First-principles data

DFT-r2SCAN gives hexagonal Rh3Y (P63/mmc, no. 194) a density of 9.65 g/cm³, an energy above competing phases of -18 meV/atom, a cohesive energy of 5.71 eV/atom and a states at Fermi level of 0.81 per eV per atom.
DFT-r2SCAN predicts that rhombohedral InTeS2 (R-3m, no. 166) has a density of 4.98 g/cm³, an energy above competing phases of 99 meV/atom, a cohesive energy of 3.02 eV/atom and a states at Fermi level of 0.35 per eV per atom.
DFT-r2SCAN gives orthorhombic CrAlMgS4 (Pnma, no. 62) a density of 2.86 g/cm³, an energy above competing phases of -9 meV/atom and a cohesive energy of 4.28 eV/atom.
DFT-r2SCAN gives orthorhombic AlNiTa (Amm2, no. 38) a density of 10.61 g/cm³, an energy above competing phases of 34 meV/atom, a cohesive energy of 5.86 eV/atom and a states at Fermi level of 0.77 per eV per atom.
r2SCAN+rVV10 predicts that trigonal ordered CdSe0.5S0.5 (P3m1, no. 156) has a density of 5.23 g/cm³, an energy above competing phases of 7 meV/atom and a cohesive energy of 2.86 eV/atom.
DFT-r2SCAN predicts that monoclinic TiCr2Te4 (C2/m, no. 12) has a density of 6.18 g/cm³, an energy above competing phases of -8 meV/atom, a cohesive energy of 3.57 eV/atom and a states at Fermi level of 0.17 per eV per atom.
r2SCAN+rVV10 gives Sc4Sb3Te (P63/mmc) a density of 5.54 g/cm³, an energy above competing phases of 1 meV/atom, a cohesive energy of 4.68 eV/atom and a states at Fermi level of 0.33 per eV per atom.
DFT (LDA) predicts that U2Co2In (P4/mbm) has a density of 13.92 g/cm³, an energy above competing phases of 141 meV/atom and a states at Fermi level of 1.21 per eV per atom.